Simulation summary

| Crystal | Space group | Case | Method | Remark | Result |
|---|---|---|---|---|---|
| a free-standing (001) film of 6 cation layers cut from monoclinic (P21/c) Hf0.5Zr0.5O2 | - | Hf and Zr in alternate planes, 2×1 cell, bare, doped with 1 Ti for Hf per 53 Å² cell, dopants in the middle layers | r2SCAN on r2SCAN+rVV10 geometries | not checked against measurements; its sign can depend on which middle layer the dopants took | vacuum-level offset relative to its undoped value (high-E_vac face minus low-E_vac face, labelled prior to doping) 0.07 eV |
| Ni(CH₂CHCH₂)₂* on Ni/Si-terminated NiSi(111) precovered with 7.8 Ni*/nm² | - | cell cross-section 1.16 nm^2 | RPBE//rev-vdW-DF2 | the same calculation in rev-vdW-DF2 missed its lab check on clean surfaces; an adsorbed state may be short-lived; it binds differently on the clean surface | adsorption energy difference from the bare surface (positive if weaker) -0.51 eV |
| reaction [Fe(C₃H₂O₄)(H₂O)₄] + C₃H₂O₄²⁻ ⇌ [Fe(C₃H₂O₄)₂(H₂O)₂]²⁻ + 2 H₂O in aqueous solution | - | ligand, in any protonation state: malonate | ωB97M-V/C-PCM//B3LYP-D4 with no outer waters | the same calculation in ωB97M-V/SMD missed its lab check | decadic logarithm of the complexation constant at 25 °C 14.2 |
| ordered Mg₀.₅Zn₀.₅Se | P4̄m2 | Ru_Zn center, ordered alloy, under the most favorable growth conditions for the defect, Δμ_Ru = 0 eV and Δμ_Zn = -0.83 eV relative to the elemental phases | r2SCAN+rVV10 with HSE06 band edges | an unsure finite-size correction; not checked against measurements | defect formation energy ΔHD,q (q = +3, EF = EV) 1.42 eV |
| (2×1)-reconstructed Ge(100) surface with each dimer atom capped by one H | - | surface Ge atom (bonded to H and 2 Ge, and to Cl of the adsorbate; level with the adsorbate-free surface's top heavy atom; one of 2 alike) beside reacted Cl2 (split into 2 × Cl (on Ge)), at a coverage of 0.78/nm² | r2SCAN ΔSCF on r2SCAN+rVV10 geometries | a 3p hole stands in for the 3d one; other products may be lower | BE(Ge 3d5/2) relative to E_vac of the surface prior to adsorption (single-line experimental calibration) 34.40 eV; EB(Ge 3d5/2) − EB(substrate Ge 3d5/2) 0.74 eV; Ge 3d5/2 initial-state shift vs. the substrate line 0.32 eV; final-state relaxation term in BE(Ge 3d5/2) − BE(substrate Ge 3d5/2) 0.42 eV |
| amorphous oxide of In and Zn in the atomic ratio 5:1 | - | O atom (bonded to 3 In and 1 Zn; to 1 In and 3 Zn without the defect; 1.55 Å from the defect) at interstitial H (charge -1; as a hydroxyl; nearest metals Zn at 2.4 Å, Zn at 2.4 Å, Zn at 2.5 Å, In at 2.5 Å and In at 3.1 Å) | r2SCAN | such values missed their lab check; a learned potential made the glass; metals trap two of the electrons, and in HSE06 such forms are almost never as stable as charge +1; includes a lasting rearrangement of the glass | oxygen-17 quadrupolar coupling C_Q 1.75 MHz; asymmetry parameter η of the electric field gradient tensor 0.14 |
| otherwise H-covered 4H-SiC(11-20) | - | reaction AlCl3(g) → AlCl2* + Cl* (dissociative adsorption; AlCl2 goes to the C atom and Cl to the Si atom) at two bonded surface atoms (bare Si and bare C), 1.07 nm² cell | r2SCAN+rVV10 | the saddle covers only a later part of the step | change in the supercell dipole moment along the outward surface normal from the pre-reaction surface to the TS -0.51 e Å |
| Pca2_1 ZrO₂ (011) slab in vacuum (12 cation layers) | - | uncapped clean surfaces, c-axis polar | LDA on r2SCAN+rVV10 geometries | not checked against measurements; it may have no barrier to the lower form; only metastable | vacuum-level shift on going from the negatively to the positively polarised face -2.08 eV |
| SiO₂/GaN stack with interfaces on the polar GaN faces | - | Ga atom (bonded to 2 N at 1.87 to 1.91 Å, 1 O at 1.93 Å and 1 F at 2.08 Å; bonded to the added F; 0.7 Å into the GaN from the interface at the Ga face (0001) of GaN) at an N vacancy with added F (charge +2; 1.4 Å into the GaN from the interface at the Ga face (0001) of GaN) in a stack | HSE06 | one small model of the interface | IAO partial charge on Ga in the ground state 1.09 e |
| O⁻ loss from gaseous WOCl₄(thf) upon electron attachment to leave WCl₄(thf) | - | thf: tetrahydrofuran | ωB97M-V//ωB97X-D3(BJ) | not checked against measurements | thermochemical onset at 0 K 4.18 eV |
| alpha-gallium mononitride | - | Hᵢ-Sc_Ga, ground-state configuration in each charge state | DD-r2SCAN | not checked against measurements | (+/-) CTL above the VBM 2.97 eV; pressure coefficient of the (+1/-1) transition level relative to the valence band maximum 2 meV/GPa; linear pressure coefficient of E_CBM − ε(+1/-1) 36 meV/GPa |
| F_O defect in amorphous InGaZnO₄ with a low mass density of 5.53 g cm⁻³ | - | fourfold O site in the pristine host, with Ga at 1.90 Å, Zn at 2.02 and 2.12 Å, and In at 2.11 Å | HSE06 (relaxed in HSE06) | a learned potential made the glass; not checked against measurements; one site in one model; it settled at another place or with other bonds | Fermi level, counted upwards from the conduction band minimum, at which the ion takes two electrons and parts into a neutral O vacancy and a distant ion (charge +1) 0.35 eV |
| ordered In₀.₁₂₅Al₀.₈₇₅N | Cm | Re_Al center, ordered alloy, Wyckoff position 4b coordinated by 4 N atoms at 1.90 Å on average, using elemental reservoirs | HSE06 | a hybrid suits this metal reservoir poorly; not checked against measurements | formation energy ΔEf with the Fermi level at the center of the bandgap 5.95 eV; favored charge state for the Fermi level at the gap center 1 e; defect formation energy ΔHD,q (q = +4, EF = EV) 0.69 eV; defect formation energy ΔHD,q (q = +3, EF = EV) 0.81 eV; defect formation energy ΔHD,q (q = +2, EF = EV) 1.47 eV; defect formation energy ΔHD,q (q = +1, EF = EV) 3.68 eV |
| one Al atom on the otherwise adsorbate-free, distorted (100) surface of cubic TaN | - | - | transition-state theory on RPBE with rev-vdW-DF2's prefactor | the same calculation in r2SCAN+rVV10 missed its lab check on barriers; a soft, vacancy-free slab, unlike the real crystal | single-path hopping rate in the most favorable direction at 25 °C 5.3 s⁻¹; single-path hopping rate in the most favorable direction at 100 °C 1300 s⁻¹; single-path hopping rate in the most favorable direction at 250 °C 660000 s⁻¹; single-path hopping rate in the most favorable direction at 400 °C 2.1e+07 s⁻¹ |
| AlN(101̄0) fully covered with Al–OH and N–H groups (one adsorbate per top-layer Al or N) | - | band of the Al-O stretch of O bonded to Al and Hf (mixed with the Hf-O stretch of O bonded to Al and Hf; one mode per cell) at the reacting site after the step O-H* + HfCl4 → O-HfCl3* + HCl, supercell cross-section 0.9 nm² | HSE06-D3(BJ) | not checked against measurements; this method's intensities are noisy here, and weak ones by twofold or more; the product may have lower forms | absolute IR intensity A per cell (E-field perpendicular to the surface) 190 km/mol |
| NaTaO₃ (perovskite) | - | (111) epilayer with +2% biaxial strain, sp. gr. P21/c | r2SCAN+rVV10 | not checked against measurements | mean distance between sodium and its coordinating neighbours 2.576 Å; shortest Na–ligand distance 2.400 Å; effective coordination number (ECN) of sodium 8.3; maximum Na displacement from the ideal position 0.15 Å; mean distance between tantalum and its coordinating neighbours 1.988 Å; shortest Ta–ligand distance 1.984 Å |